According to r2SCAN+rVV10, the (101̄) surface of Sb₃Te₂Se₂ (C2/m) (remark: perhaps lowered by a distortion) has a specific surface energy of 0.2 J m⁻². At the the study of doping limits (r2SCAN, against HSE06's band edges) level, Zn₃MgO₄ (Pmn2₁) shows a p-type pinning energy relative to the VBM of 0.21 eV and an n-type doping limit below the conduction band minimum of -1.44 eV. According to r2SCAN meta-GGA, PrMg2Ni7Al2 (R-3m) has a cell volume per atom of 14 Å3/atom. At the HSEsol level, Ca3PbBr8 (P63mc) shows a theoretical band-gap energy of 4.9 eV. At the HSEsol level, TaTiKO₅ (Pnma) shows a theoretical band-gap energy of 4.8 eV. At the r2SCAN+rVV10 level, Rh₇Tb₄Sb₆ (Im3̄m) shows a mass density of 10.48 g/cm^3, a decomposition energy (negative if stable) of -42 meV/atom and a density of states at the Fermi energy of 0.47 per eV per atom. According to r2SCAN meta-GGA, the (01-12) surface of VCrGeC (P-3m1) has a specific surface energy of 1.9 J m⁻². According to r2SCAN meta-GGA, the (101̄0) surface of GaZr₃C₂ (P6₃/mmc) has a specific surface energy of 1.9 J m⁻². At the r2SCAN+rVV10 level, Ta₂HfC₃ (Immm) shows a mass density of 13.95 g/cm^3, a decomposition energy (negative if stable) of 4 meV/atom, a cohesive energy (E_coh) of 8.63 eV per atom and a density of states at the Fermi energy of 0.26 per eV per atom. At the r2SCAN meta-GGA level, NiDyGe (Pnma) shows a cell volume per atom of 17 Å3/atom. According to r2SCAN meta-GGA, Fe5Ni6Si (C2/m) has an elongation ratio of the Wulff shape of 1.005, a flatness of the Wulff construction of 1.04, an area fraction of the dominant facet family in the Wulff shape of 30 %, a weighted surface energy of the Wulff shape of 2.20 J m⁻², an energy of formation of a 5 nm nanocrystal of 0.030 eV per atom and a sphericity of the equilibrium crystal shape of 0.93. At the r2SCAN meta-GGA level, CaRh2Sn2 (P4/nmm) shows a mass density of 7.54 g/cm^3, a decomposition energy (negative if stable) of -4 meV/atom, a cohesive energy (E_coh) of 4.56 eV per atom and a density of states at the Fermi energy of 0.48 per eV per atom. At the r2SCAN meta-GGA level, Os₂K₃O₈ (C2/m) (remark: the magnetic order is undecided) shows a site magnetic moment (max.) of 0.49 μB, a μ_0M of 0.00 T and an abs((N_↑ − N_↓)/(N_↑ + N_↓)) at E_F of 0.00 %. At the r2SCAN meta-GGA level, the (10-12) surface of SrMg2Bi2 (P-3m1) shows a specific surface energy of 0.6 J m⁻². At the r2SCAN meta-GGA level, LaTmO3 (Pnma) (remark: 4f moments left out) shows a total magnetic moment per atom of 0.0 μ_B/atom. According to RPBE, the (101̄2) surface of Y₃P₂Te (P3̄m1) has a RPBE adsorption energy of N of 0.11 eV. At the HSE06 hybrid DFT level, a neutral O vacancy in La2MgTiO6 (P21/c) shows a ΔM_tot per vacancy of 0.00 μB. At the an optimally tuned hybrid (PBE-based, with a spin-orbit correction) level, Sr3Ga2O6 (P21) shows an offset of the lowest direct gap above the band gap, calculated with the optimally tuned hybrid of 0.04 eV. According to r2SCAN+rVV10, the (110) surface of AlNaSiO₄ (P2₁3) has a specific surface energy of 1.4 J m⁻². According to r2SCAN meta-GGA, the (110) surface of KBi2CuS4 (Cmc21) has a specific surface energy of 0.3 J m⁻². According to r2SCAN meta-GGA, the (0001) surface of MoSc₁₆Bi₁₅S₄₈ (R3) has a specific surface energy of 0.5 J m⁻². At the r2SCAN meta-GGA level, Y3Ge5 (Fdd2) shows a formation energy per atom of -0.8 eV per atom. According to r2SCAN meta-GGA, the (001) surface of Ge₅Te₆ (C2) has a specific surface energy of 0.1 J m⁻². According to HSE06 hybrid DFT, HgMg₃S₄ (P4̄3m) has a formation energy per atom of -1.2 eV per atom.